Calculated properties

transition-state theory on rev-vdW-DF2//r2SCAN+rVV10 run on methyl-terminated amorphous SiO₂ (model SiOCH, 2.8 Si-CH₃ nm⁻² and 1.4 OH nm⁻²) with MoOCl₄ chemisorbed via O-H* + MoOCl₄ → O-MoOCl₃* + HCl, H2 adsorbed, at a gas pressure of 10 Pa, in a 1.45 nm² simulation cell (remark: not checked against measurements; one patch of a glass that a learned potential made; the reference surface relaxed to a lower form; the slab may have a lower form) finished: log10 of the equilibrium fractional coverage by the intact molecule, ignoring reactions (250 °C) = -7.3